Simulation summary

We ran LDA on InAlPSb (R3m) (+4.5% biaxial strain in the (0001) plane) and found that its energy difference ΔE with respect to the unstrained lattice is 35.88 meV per atom and its mean biaxial stress (tension positive) is 4.561 GPa.

When Zr₂Nb₂MoC₅ (#166) is calculated with PET-OMat-S (machine-learned potential) (remark: without LO-TO splitting), the highest phonon wavenumber at q = 0 (without LO–TO splitting) is 628 cm^-1.

We ran PBE on Sc3InN4 (I4/mmm) and found that its volume is 11.9 A^3/atom.

When TiRu₃O₈ (#12) is calculated with MACE-MPA-0 (machine-learned potential), the G_VRH is 64.21 GPa, the Hill Young's modulus EH is 175.2 GPa, the Poisson's ratio νH in the Hill approximation is 0.364, the longitudinal wave velocity of the polycrystalline aggregate is 7.037 km/s, the S-wave velocity of the polycrystalline material is 3.252 km/s and the ΘD (elastic) is 491.6 K.

We ran vdW-DF on Ga5BiAl2O12 (R3) and found that its harmonic average of the effective mass of holes over crystal directions is 2.658 m₀.

We ran PBEsol on Sr₃VO₄ (#221) and found that its S-wave velocity of the polycrystalline material is 3.557 km/s and its ΘD (elastic) is 476.0 K.

We ran r²SCAN+rVV10 on Cd₅MgS₅Se (#156) (at 0.5 gigapascals) and found that its harmonic average of the effective mass of holes over crystal directions is 0.489 m₀.

We ran r²SCAN+rVV10 on Zr₃GeO₈ (#47) and found that its average electron effective mass is 0.38 m₀.

When In₃NiSn (#8) is calculated with PBE, the crystallographic density Dx is 7.330 g/cm³, the nearest-neighbor distance averaged over all atoms is 2.838 Å, the lattice parameter along the a axis is 5.859 Å, the lattice parameter b is 3.397 Å, the unit-cell parameter c is 12.07 Å and the lattice parameter β (conventional cell) is 100.1 deg.

We ran PBEsol+U on K₂MnF₄ (#139) (+1.5% strain applied along the [110] axis) and found that its magnetic moment per atom is 0.00 μB per atom.

We ran PBEsol on CoNiGeSi (#4) and found that its mean density of states in a window of roughly ±0.2 eV centred on EF is 0.474 states/eV per atom.

We ran LDA on MnNiSSe (#26) and found that its volume is 16.5 A^3/atom.

We ran MACE-MPA-0 (machine-learned potential) on LiCuSi₂ (#63) (remark: without LO-TO splitting) and found that its highest phonon wavenumber at q = 0 (without LO–TO splitting) is 446 cm^-1.

When HfZrTi2O8 (Cmm2) (-1% uniaxial strain along [100]) is calculated with PBEsol (remark: without LO-TO splitting), the highest phonon wavenumber at q = 0 (without LO–TO splitting) is 800 cm^-1.

When ordered Al₀.₇₅Sc₀.₂₅N (#215) (+0.8% strain applied along the [110] axis) is calculated with PET-MAD-S 1.6+D3(BJ) (machine-learned potential), the volume is 11.3 A^3/atom.

We ran Stillinger-Weber (force field) on Cd₆SSe₄Te (#156) (remark: without LO-TO splitting) and found that its highest phonon wavenumber at q = 0 (without LO–TO splitting) is 353 cm^-1.